{"compound": "Zr5As4", "space_group": "No. 193", "system": "on the lattice of Zr5Sb4", "method": "r2SCAN meta-GGA", "average nearest-neighbor distance [angstrom]": 2.891, "average distance from the As site to its first coordination shell [angstrom]": 3.039}
{"compound": "Na2AuCoO4", "space_group": "No. 6", "system": "at 8 GPa", "method": "vdW-DF-C09", "magnetization M [μB per atom]": 0.00}
{"compound": "Zn2In2N2SO", "space_group": "No. 6", "method": "DFT (PBEsol)", "remark": "without LO-TO splitting", "highest-frequency Γ mode without LO–TO splitting [cm^-1]": 575}
{"compound": "ScHI2", "space_group": "No. 160", "system": "+4.5% shear strain between [1-100] and [0001]", "method": "HSE06+D3", "calculated bandgap energy [eV]": 2.91}
{"compound": "KPbCoH6", "space_group": "No. 8", "method": "DFT (PBEsol)", "lattice constant a [angstrom]": 8.401, "b-axis length [angstrom]": 4.849, "cell length c [angstrom]": 5.150, "D_calc [g/cc]": 4.927, "average nearest-neighbor distance [angstrom]": 1.753, "conventional-cell β [degrees]": 90.00}
{"compound": "InGa2AlP2N2", "space_group": "No. 3", "method": "DFT (PBEsol)", "calculated bandgap energy [eV]": 0.00}
{"compound": "C10H10F6ClN2P", "space_group": "No. 12", "method": "rVV10", "E_f [eV atom⁻¹]": -0.70}
{"compound": "CoAu7", "space_group": "Fm-3m", "method": "EAM (force field)", "remark": "not the ground state; without LO-TO splitting", "highest-frequency Γ mode without LO–TO splitting [cm^-1]": 139}